Within HSE06@PBE, ordered Al₀.₅Ga₀.₅As (P3m1, no. 156) is found to have a computed E_gap of 1.46 eV.